Simulation summary

r2SCAN ΔSCF predicts that a Si atom (bonded to 3 O at 1.65 to 1.67 Å and 1 N at 1.65 Å; bonded to the added N; 5.4 Å into the amorphous SiO2 from the electrode's outer plane) at N on O's site (4.4 Å into the amorphous SiO2 from the electrode's outer plane) in a stack of Ru(0001)/a-SiO2/Ru(0001) stack with 1.1 extra O atoms per nm² (remark: atoms' shifts narrowly missed their lab check; one small model of the interface; the oxide's binding energies are probably too high) has a core-level Si 2p binding energy (from the Fermi level, calibrated to one measured line) of 101.17 eV.